Calculated properties

With HSE06+D3(BJ), we obtain for NbSn2Se3S3 (Cm, #8) a formation energy per atom of -0.64 eV per atom. With GGA-PBEsol, we obtain for C substituting for N (CN) in MgY2AlN (P4/mmm, #123) (substituted fraction x = 1/8) an electronic density of states near the Fermi level (within about 0.4 eV) of 0.330 states/eV per atom.